Simulation summary

Within HSE06@PBE, CaLaAlO4 (#107) is found to have a theoretical Eg of 5.0 eV.